Calculated properties

thermal ALD of Ru on Ru(10-11) from Ru(CH2CHCHCH2)(PhEt), then NH3, doses: 10 Pa for 2 s then 100 Pa for 10 s, with 5 s purges, PhEt: ethylbenzene / a mean-field microkinetic model on optB88-vdW//rev-vdW-DF2 (worse than guessing on published processes) (remark: this model missed its lab check; the precursor already loosens a ligand as it lands; the model has no sink for the precursor's carbon, so any that stays limits growth; no growth of Ru, with solid C favoured; that may be false, as this functional puts deposition too far uphill) / net Ru growth per cycle (100 °C): 0.00 atoms/nm² / net Ru growth per cycle (200 °C): 0.00 atoms/nm² / net Ru growth per cycle (300 °C): 0.00 atoms/nm²